First-principles data

Crystal	Symmetry	System	Functional	Remark	Electron work function [eV]
ZrPdAg	#107	(110)-oriented surface, 9.8 Å thick film	DFT (r2SCAN)	-	4.21
NiTi	#62	(010)-oriented surface, 8.1 Å thick film	DFT (r2SCAN)	-	4.40
Hf4TiC5	#87	(100)-oriented surface, 14.4 Å thick film	SG4	-	3.57
NiAg8	#139	(110)-oriented surface, 6.0 Å thick film	DFT-LDA	-	4.57
Ca2YAu3	#65	(010)-oriented surface, 7.6 Å thick film	DFT (r2SCAN)	-	2.88
Ca2CuGe2	#12	(010)-oriented surface, 6.5 Å thick film	DFT (PBEsol)	-	3.63
CoPt2Ni	-	(100) film, about 9 Å thick ({110} on the underlying tetragonal axes), with Ru for the outermost Pt	DFT (r2SCAN)	doubtful	4.70
MgSc2N	#194	(10-10)-oriented surface, 8.3 Å thick film	r²SCAN+rVV10	-	3.19